First-principles data

Calculations on a La vacancy adjacent to a substitutional Si impurity at the La site (VLa–SiLa) in hexagonal lanthanum(III) oxide (charge -1, spin 1/2, about C1 symmetry, nucleus: La with 7 O at 2.37 to 3.04 Å, 3.04 Å from the atom with the most spin) with r²SCAN on HSE06 geometries (remark: this charge is never the stable one; the isotropic part lacks core polarization) yield an isotropic ¹³⁹La hyperfine coupling a of -0.38 MHz and an axial ¹³⁹La hyperfine coupling b (A∥ = a + 2b) of 1.86 MHz.